With harmonic transition-state theory on r2SCAN+rVV10//rev-vdW-DF2, we obtain for the reaction chd* → cyclo[CH2CHCHCHCHCH]* + H* on Ru(0001) precovered with 1.3 dmpd per nm² (1.59 nm² cell, chd: 1,3-cyclohexadiene, dmpd: 2,4-dimethylpentadienyl) (remark: the same calculation in rev-vdW-DF2 missed its lab check on clean surfaces' barriers; may be too fast, as any rise to the separated fragments isn't counted) a log10 of the forward rate constant in s⁻¹ (200 °C) of 11.9, a log10 of the forward rate constant in s⁻¹ (300 °C) of 12.1 and a log10 of the forward rate constant in s⁻¹ (400 °C) of 12.2.
Calculations on the reaction RuO(OH)* → RuO2* + H* on Al/Ru-terminated RuAl(110) with harmonic transition-state theory on rev-vdW-DF2 (remark: this method missed its lab check on barriers) yield a log10 of the forward rate constant in s⁻¹ (200 °C) of 5.4, a log10 of the forward rate constant in s⁻¹ (300 °C) of 6.8, a log10 of the forward rate constant in s⁻¹ (400 °C) of 7.8 and a log10 of the backward rate constant in s⁻¹ (300 °C, per site at unit coverages) of 4.5.
Calculations on the Langmuir–Hinshelwood step CH* + O* → C* + OH* on Rh(100) with harmonic transition-state theory on rev-vdW-DF2 (remark: this method missed its lab check on barriers) yield a log10 of the forward rate constant in s⁻¹ (200 °C, per site at unit coverages) of -5.6, a log10 of the forward rate constant in s⁻¹ (300 °C, per site at unit coverages) of -2.5, a log10 of the forward rate constant in s⁻¹ (400 °C, per site at unit coverages) of -0.3 and a log10 of the backward rate constant in s⁻¹ (300 °C, per site at unit coverages) of -4.1.
Calculations on AlCl3* → AlCl2* + Cl* on the Al-terminated NiAl(100) surface with harmonic transition-state theory on r2SCAN+rVV10//rev-vdW-DF2 (remark: the same calculation in rev-vdW-DF2 missed its lab check on barriers) yield a log10 of the forward rate constant in s⁻¹ (200 °C) of 9.5, a log10 of the forward rate constant in s⁻¹ (300 °C) of 10.1, a log10 of the forward rate constant in s⁻¹ (400 °C) of 10.5, a log10 of the backward rate constant in s⁻¹ (300 °C, per site at unit coverages) of 9.9 and a log10 of the reaction probability per collision from the gas (300 °C) of 0.0.
With harmonic transition-state theory on RPBE//rev-vdW-DF2, we obtain for breakdown of CH$_3$C(O)$_2$CHC(C)O already adsorbed on iridium (100) into CH$_3$C(O)O* and CHC(C)O* a log10 of the forward rate constant in s⁻¹ (200 °C) of 6.7, a log10 of the forward rate constant in s⁻¹ (300 °C) of 7.9, a log10 of the forward rate constant in s⁻¹ (400 °C) of 8.8 and a log10 of the backward rate constant in s⁻¹ (300 °C, per site at unit coverages) of -3.8.
Calculations on H$_2$* → 2 H* on CH$_2$CHCHCH$_2$-precovered Mo(110) (1.8 CH$_2$CHCHCH$_2$/nm²) (lateral cell area: 1.12 nm²) with harmonic transition-state theory on optB88-vdW//rev-vdW-DF2 (remark: the same calculation in rev-vdW-DF2 missed its lab check on clean surfaces' barriers; the layer has a lower arrangement that the search missed) yield a log10 of the forward rate constant in s⁻¹ (200 °C) of 12.0, a log10 of the forward rate constant in s⁻¹ (300 °C) of 12.2, a log10 of the forward rate constant in s⁻¹ (400 °C) of 12.4, a log10 of the backward rate constant in s⁻¹ (300 °C, per site at unit coverages) of 3.1 and a log10 of the reaction probability per collision from the gas (300 °C, if the layer doesn't block it) of 0.0.
Calculations on the reaction SiH3CH3* → CH3* + SiH3* on Si-terminated tetragonal MoSi2(112) precovered with 5.6 I per nm² (1.24 nm² cell) with harmonic transition-state theory on r2SCAN+rVV10//rev-vdW-DF2 (remark: the same calculation in rev-vdW-DF2 missed its lab check on clean surfaces' barriers; the surface itself rearranges; the barrier may be far too high, as the path may not begin at the reactant's lowest pose; the layer rearranges into a higher form than its reference, and a lower one may exist; the search may have missed a lower arrangement of the layer) yield a log10 of the forward rate constant in s⁻¹ (200 °C) of -12.5, a log10 of the forward rate constant in s⁻¹ (300 °C) of -8.4, a log10 of the forward rate constant in s⁻¹ (400 °C) of -5.5 and a log10 of the backward rate constant in s⁻¹ (300 °C, per site at unit coverages) of -4.1.
Calculations on Hf(HBr)(NH$_2$)Br$_2$* formation from Hf(NH$_3$)Br$_3$* on Hf/N-terminated HfN(100) with harmonic transition-state theory on RPBE//rev-vdW-DF2 yield a log10 of the forward rate constant in s⁻¹ (200 °C) of -2.9, a log10 of the forward rate constant in s⁻¹ (300 °C) of -0.2 and a log10 of the forward rate constant in s⁻¹ (400 °C) of 1.8.